{"compound": "rocksalt MgO", "system": "oxygen–magnesium divacancy (VO–VMg), charge -1, spin 1/2, about C4v symmetry, nucleus: Mg with 5 O at 2.02 to 2.14 Å, 3.12 Å from the atom with the most spin, mean of 4 alike", "method": "HSE06 hybrid DFT", "remark": "the isotropic part lacks core polarization", "²⁵Mg principal hyperfine coupling constant of smallest magnitude [MHz]": -13.4, "magnesium-25 hyperfine interaction along the principal axis of second-strongest coupling [MHz]": -13.4, "largest-magnitude principal value of the ²⁵Mg hyperfine tensor [MHz]": -17.9}